rev-vdW-DF2 predicts that an Au dopant on a Pt site (site 2 of 3) in tetragonal Pt3Al (P4/mbm) (1 out of 24) (remark: doubtful: it includes the strain energy of another functional's geometry) has a substitution energy of 0.5 eV.

GGA-PBEsol predicts that a La dopant on a Ti site (site 2 of 2) in Ni3Ti-type TiPt3 (1 out of 8) has a density of states within about 0.4 eV of the Fermi level of 0.478 states/eV per atom.

r²SCAN0 gives orthorhombic Sr4O2TeSe (Amm2) a computed band gap of 3.3 eV.

HSE gives a Pb dopant on a Sn site in cubic CaLaAuSn (F-43m) (1 out of 8) (remark: doubtful: it includes the strain energy of another functional's geometry) a substitution energy of 0.2 eV.

MACE-MPA-0 (machine-learned potential) predicts that orthorhombic Pd5AuInSb (Amm2) has a volume of 17 Å³/atom.

optPBE-vdW predicts that a (11-20)-oriented surface of trigonal CsCaSbCl6 (P312) (3.5 Å thin film) (remark: doubtful: it includes the strain energy of another functional's geometry) has a surface energy of 0.3 J/m2.

r²SCAN predicts that a Ga dopant on a Sn site in trigonal Hf3Sn2S2Se8 (P-3m1) (1 out of 6) (remark: doubtful: the moment doesn't fit the electron count, so bands are partly filled on this k-mesh) has a computed widest gap near the Fermi level of 0.384 eV and a computed gap between filled and empty levels of 0.000 eV.

r²SCAN gives a neutral Sb vacancy (4-fold site) in LaCuPdSb2 (P4/nmm) (40-atom cell) a mean outward shift of the defect site's first shell of neighbours of 0.040 Å and a largest shift of a host atom of 0.190 Å.

HISS+SOC predicts that a (001)-oriented surface of monoclinic RuSeTe (P21/c) (12.3 Å thin film) (remark: doubtful: it includes the strain energy of another functional's geometry) has a surface energy of 0.9 J/m2.

rev-vdW-DF2 gives a Zr dopant on an Y site (next to 4 P) in monoclinic Y4AsP2 (P21/m) (1 out of 16) a density of states within about 0.4 eV of the Fermi level of 0.592 states/eV per atom.

HSE gives a (0001)-oriented surface of hexagonal Mg2PtAl (P63/mmc) (12.9 Å thin film) a density of states within about 0.2 eV of the Fermi level of 0.244 states/eV per atom.

GGA-PBEsol predicts that Fe substituting for Mn in MnNi3 (P63/mmc) (1 in 6) has a density of states within about 0.4 eV of the Fermi level of 1.193 states/eV per atom, a spin polarisation near the Fermi level of 7.32 %, a net spin moment of the cell of 27.88 μB and a largest spin moment on one atom of 3.018 μB.

PET-MAD-S 1.6 (machine-learned potential) predicts that the (001) surface of BaIrP (Cmce) (7.7 Å film) has a surface energy of 1.4 J/m2.

PET-MAD-S 1.6 (machine-learned potential) gives neutral interstitial H in trigonal TaNbN (P-3m1) (24-atom host supercell, chemical potentials taken from the elemental phases) a formation energy of 0.0 eV.

optB86b-vdW predicts that orthorhombic La2Au3AgAl4 (C222) has a density of states within about 0.4 eV of the Fermi level of 0.553 states/eV per atom.

PET-OMat-S (machine-learned potential) gives neutral Te on the Sc site (next to 1 Se, 2 Si and 3 Te) in triclinic Sc6Si2Te3Se (P-1) (36-atom host supercell, chemical potentials taken from the elemental phases) a formation energy of 2.7 eV.